ThC<sub>2</sub> (thorium dicarbide) (P3<sub>1</sub>21) by r2SCAN+rVV10 → net magnetization 0.0 Bohr magnetons per atom